crystal	symmetry	case	theory	total magnetic moment per atom [μB/atom]
Mn2Fe3Pt3	R3m	at 12 GPa	r²SCAN	0.00
RuAg2Cu3	P3m1, #156	-	MS-PBEl	0.14
RuCo2NiAl4	P4/mmm, #123	+1.2% biaxial strain in the (100) plane	PBEsol	0.01
Pu2Pt2Pb	P4/mbm, #127	-	LDA (VWN)	2.04